Calculated properties

Mn3NiAs2 (Pmc21, #26) was studied in r²SCAN, where its largest spin moment within a sphere equals 3.95 μB and its best other order less best altermagnet equals -36 meV per magnetic atom.

Within r²SCAN, NbW2Mo3 (Imma, #74) is found to have a mean Bader basin volume (Nb) of 14.3 Å³, a mean Bader basin volume (W) of 17.1 Å³ and a mean Bader basin volume (Mo) of 15.9 Å³.

RbYPo2 (R-3m, #166) was studied in r²SCAN+rVV10, where its mean Bader charge (Rb) equals 0.76 e, its mean Bader charge (Y) equals 1.82 e and its mean Bader charge (Po) equals -1.29 e.

Sc2ZrCu3 (P4/mmm) was studied in r²SCAN, where its volume equals 17.1 Å³/atom.

Within r²SCAN, Sc2Pt2In3Al (Cm) is found to have an energy of formation of -0.83 eV/atom.

Within HSE, Rb2KLaBr6 (P21/c, #14) is found to have a calculated least direct gap of 5.89 eV, a calculated band gap with spin-orbit coupling of 5.75 eV and a calculated least direct gap with spin-orbit coupling of 5.75 eV.

Rb3CeBi2Te6 (C2/m, #12) was studied in r²SCAN+rVV10, where its electrons per atom (filled shells, Rb 4p) equals 6.0, its band centre from the valence band top (filled shells, Rb 4p) equals -11.74 eV, its electrons per atom (filled shells, Ce 5d) equals 1.7, its electrons per atom (filled shells, Ce 4f) equals 1.2, its band centre from the valence band top (filled shells, Ce 4f) equals -0.15 eV and its electrons per atom (filled shells, Bi 6s) equals 2.0.

V3GeC (Cmcm) was studied in r²SCAN, where its unscreened plasma energy of free electrons equals 3.10 eV, its least unscreened plasma energy over polarisations equals 2.41 eV, its lowest plasmon equals 20.98 eV, its plasmonic quality −ε1/ε2 at 633 nm equals 0.10, its sunlight absorbed by an opaque piece equals 42 % and its daylight through a 10 nm film equals 25 %.

Within r²SCAN, TaNb2W (P4/mmm, #123) is found to have a nearest neighbours (Nb–W) of 2.80 Å and a nearest neighbours (Ta–Nb) of 2.86 Å.

V5Mn3 (P4/mmm) was studied in r²SCAN, where its shear modulus equals 86.9 GPa, its Young's modulus equals 189 GPa, its Poisson ratio equals 0.09, its density equals 6.89 g/cm³, its hydrostatic bulk modulus equals 75.5 GPa and its universal anisotropy index equals 0.36.

ordered Hf0.5Zr1.5CS (P3m1, #156) was studied in r²SCAN, where its resistivity times mean free path along worst axis equals 50.5 ×10⁻¹⁶ Ω m².

RbTl2MnI6 (P1, #1) was studied in r²SCAN+U+rVV10, where its volume equals 41.5 Å³/atom.